First-principles data

HSE06 hybrid DFT run on MgMn2Zn3Se6 (space group P-62m) finished: net magnetic moment = 0.8 μB/atom
DFT-LDA run on VCoNi (space group Imm2) (remark: doubtful: it includes the strain energy of another functional's geometry) finished: energy of mixing from VNi2 and VCo2 in the Immm structure = -4.748 meV/atom